Calculated properties

Task: estimate the RPBE//rev-vdW-DF2 result for the reaction HN(CH3)2* → CH3NHCH2* + H* on Ru(10-11).
Answer: intrinsic activation energy of the surface step, from the adsorbed reactant 0.68 eV and saddle-point energy with respect to the gaseous reactant 0.08 eV

Task: estimate the optB88-vdW//rev-vdW-DF2 result for the reaction Ti(N(CH3)2)2N* → Ti(N(CH3)2)N* + N(CH3)2* on N/Ti-terminated TiN(100) (remark: the same calculation in rev-vdW-DF2 missed its lab check).
Answer: intrinsic activation energy of the surface step, from the adsorbed reactant 1.91 eV

Task: estimate the r²SCAN+rVV10//rev-vdW-DF2 result for SiFI<sub>2</sub>* → SiFI* + I* on the Si-terminated Mo<sub>3</sub>Si(110) surface (remark: the same calculation in rev-vdW-DF2 missed its lab check).
Answer: intrinsic activation energy of the surface step, from the adsorbed reactant 0.23 eV

Q: What does optB88-vdW//rev-vdW-DF2 give for the reaction Mo(N(CH3)2)4* → Mo(CH3NCH2)(N(CH3)2)3* + H* on Mo(321) (remark: the same calculation in rev-vdW-DF2 missed its lab check; the barrier may be far too high, as the path may not begin at the reactant's lowest pose)?
A: The intrinsic activation energy of the surface step, from the adsorbed reactant is 0.52 eV and the saddle-point energy with respect to the gaseous reactant is -3.74 eV.

Q: What does rev-vdW-DF2 give for cleavage of a bond to I in SiI<sub>3</sub>OCH(CH<sub>2</sub>N(CH<sub>3</sub>)<sub>2</sub>)(CH<sub>3</sub>)* forming SiI<sub>2</sub>OCH(CH<sub>2</sub>N(CH<sub>3</sub>)<sub>2</sub>)(CH<sub>3</sub>)* and I* on NiSi(111) terminated by a mixed Ni/Si layer (remark: this method missed its lab check; it probably has a faster way to split)?
A: The intrinsic activation energy of the surface step, from the adsorbed reactant is 0.26 eV and the saddle-point energy with respect to the gaseous reactant is -1.54 eV.

Q: What does optB88-vdW//rev-vdW-DF2 give for RuH<sub>2</sub>(PF<sub>3</sub>)<sub>3</sub>* dissociation to RuH<sub>2</sub>(PF<sub>3</sub>)<sub>2</sub>* + PF<sub>3</sub>* over the Ru/Si-terminated CsCl-type RuSi(110) slab (remark: the same calculation in rev-vdW-DF2 missed its lab check)?
A: The intrinsic activation energy of the surface step, from the adsorbed reactant is 0.72 eV.

Q: What does optB88-vdW//rev-vdW-DF2 give for SiBr<sub>4</sub>* → SiBr<sub>3</sub>* + Br* on Si-terminated TiSi(210) (b < c < a) (remark: the same calculation in rev-vdW-DF2 missed its lab check; the saddle is mainly another motion than the bond's breaking)?
A: The intrinsic activation energy of the surface step, from the adsorbed reactant is 0.16 eV and the saddle-point energy with respect to the gaseous reactant is -0.72 eV.

Q: What does RPBE//rev-vdW-DF2 give for SiH<sub>3</sub>* → SiH<sub>2</sub>* + H* on the Si-terminated Mo<sub>5</sub>Si<sub>3</sub>(110) surface?
A: The intrinsic activation energy of the surface step, from the adsorbed reactant is 0.56 eV.

Task: estimate the r²SCAN+rVV10//rev-vdW-DF2 result for the surface reaction Co(CO)<sub>3</sub>_ads → Co(CO)<sub>2</sub>_ads + CO_ads at the Co/Si-terminated (110) surface of CoSi<sub>2</sub> (remark: the same calculation in rev-vdW-DF2 missed its lab check).
Answer: intrinsic activation energy of the surface step, from the adsorbed reactant 0.44 eV

Task: estimate the rev-vdW-DF2 result for *Al(CH<sub>3</sub>CH(CH<sub>2</sub>)CH<sub>3</sub>)(acac) → *Al(acac) + *CH<sub>3</sub>CH(CH<sub>2</sub>)CH<sub>3</sub> over RhAl(110) (Al/Rh termination, acac = acetylacetonate) (acac: acetylacetonate) (remark: this method missed its lab check).
Answer: intrinsic activation energy of the surface step, from the adsorbed reactant 0.97 eV

Task: estimate the optB88-vdW//rev-vdW-DF2 result for the reaction O2* → 2 O* on Rh(111) precovered with 9.9 O per nm² (1.01 nm² cell) (remark: the same calculation in rev-vdW-DF2 missed its lab check on clean surfaces' barriers; the layer rearranges into a higher form than its reference, and a lower one may exist; the search may have missed a lower arrangement of the layer).
Answer: intrinsic activation energy of the surface step, from the adsorbed reactant 0.59 eV, reverse barrier referenced to the products adsorbed separately 1.77 eV and TS energy shift, covered minus clean surface, gas-referenced 1.81 eV

Q: What does RPBE//rev-vdW-DF2 give for the reaction IrCp(CO)* → Ir(Cp)* + CO* on Ir(211)?
A: The intrinsic activation energy of the surface step, from the adsorbed reactant is 0.53 eV.

Q: What does optB88-vdW//rev-vdW-DF2 give for splitting of chemisorbed CH<sub>2</sub>CHCHCH<sub>2</sub> into adsorbed CH<sub>2</sub>CHCHCH and a hydrogen adatom on Si-terminated C54-type TiSi<sub>2</sub>(111) (remark: the same calculation in rev-vdW-DF2 missed its lab check)?
A: The intrinsic activation energy of the surface step, from the adsorbed reactant is 1.00 eV and the saddle-point energy with respect to the gaseous reactant is -0.20 eV.

Task: estimate the RPBE//rev-vdW-DF2 result for HN(CH<sub>3</sub>)<sub>2</sub>* → N(CH<sub>3</sub>)<sub>2</sub>* + H* on the Al-terminated Al<sub>3</sub>Ti(110) surface.
Answer: intrinsic activation energy of the surface step, from the adsorbed reactant 1.27 eV and saddle-point energy with respect to the gaseous reactant 0.76 eV

Q: What does rev-vdW-DF2 give for scission of N(CH<sub>3</sub>)<sub>3</sub>* into CH<sub>3</sub>N(CH<sub>2</sub>)CH<sub>3</sub>* and H* on the (100) face of the δ phase of Ni<sub>2</sub>Si terminated by Ni (axes b < a < c) (remark: this method missed its lab check)?
A: The intrinsic activation energy of the surface step, from the adsorbed reactant is 1.07 eV and the saddle-point energy with respect to the gaseous reactant is -0.44 eV.

Q: What does optB88-vdW//rev-vdW-DF2 give for the reaction Mo((CH3)3CN)* → Mo* + (CH3)3CN* on Mo/Si-terminated tetragonal MoSi2(110) (remark: the same calculation in rev-vdW-DF2 missed its lab check; the saddle is mainly another motion than the bond's breaking)?
A: The intrinsic activation energy of the surface step, from the adsorbed reactant is 0.31 eV.

Task: estimate the RPBE//rev-vdW-DF2 result for the dissociation of adsorbed MoO(NH<sub>2</sub>) into adsorbed MoO(NH) and H on Mo/N-terminated β-Mo<sub>2</sub>N(001) (remark: the program warned about an electronic state).
Answer: intrinsic activation energy of the surface step, from the adsorbed reactant 1.17 eV

Task: estimate the r²SCAN+rVV10//rev-vdW-DF2 result for AlH<sub>2</sub>I* → AlH<sub>2</sub>* + I* on the Al-terminated Al<sub>3</sub>Ta(110) surface (remark: the same calculation in rev-vdW-DF2 missed its lab check).
Answer: intrinsic activation energy of the surface step, from the adsorbed reactant 0.59 eV and saddle-point energy with respect to the gaseous reactant -1.95 eV

Q: What does r²SCAN+rVV10//rev-vdW-DF2 give for the process Hf(NH)I(a) → Hf(HI)N(a) at the Hf/N-terminated HfN(100) surface (remark: the same calculation in rev-vdW-DF2 missed its lab check; the program warned about an electronic state)?
A: The intrinsic activation energy of the surface step, from the adsorbed reactant is 3.64 eV.

Task: estimate the rev-vdW-DF2 result for SiClF* → SiCl* + F* on the Si-terminated TaSi<sub>2</sub>(10-12) surface (remark: this method missed its lab check; the surface itself rearranges).
Answer: intrinsic activation energy of the surface step, from the adsorbed reactant 0.35 eV

Task: estimate the optB88-vdW//rev-vdW-DF2 result for F atom transfer from adsorbed SiF2I2 to the Si-terminated NiSi2(111) surface, leaving SiFI2* (remark: the same calculation in rev-vdW-DF2 missed its lab check; only an estimate, as no saddle converged).
Answer: intrinsic activation energy of the surface step, from the adsorbed reactant 0.44 eV and saddle-point energy with respect to the gaseous reactant -0.17 eV

Q: What does optB88-vdW//rev-vdW-DF2 give for the decomposition of CH<sub>3</sub>CHNCH<sub>3</sub>* to CH<sub>3</sub>CNCH<sub>3</sub>* and H* on the Sc/Si-terminated (010) surface of ScSi indexed with c < a < b (remark: the same calculation in rev-vdW-DF2 missed its lab check; the program warned about an electronic state)?
A: The intrinsic activation energy of the surface step, from the adsorbed reactant is 0.64 eV and the saddle-point energy with respect to the gaseous reactant is -1.02 eV.

Task: estimate the r²SCAN+rVV10//rev-vdW-DF2 result for the reaction Al(C2H5)3* → Al(C2H5)2* + C2H5* on Al-terminated θ-CuAl2(001) precovered with 2.2 acac per nm² (1.83 nm² cell, acac: acetylacetonate) (remark: the same calculation in rev-vdW-DF2 missed its lab check on clean surfaces' barriers; the surface itself rearranges; the layer rearranges into a higher form than its reference, and a lower one may exist; the layer has a lower arrangement that the search missed; only an estimate, as no saddle converged).
Answer: intrinsic activation energy of the surface step, from the adsorbed reactant 0.43 eV

Q: What does optB88-vdW//rev-vdW-DF2 give for the reaction Al(N(CH3)2)Cl* → Al(N(CH3)2)* + Cl* on Al-terminated RuAl(100) (remark: the same calculation in rev-vdW-DF2 missed its lab check)?
A: The intrinsic activation energy of the surface step, from the adsorbed reactant is 0.44 eV.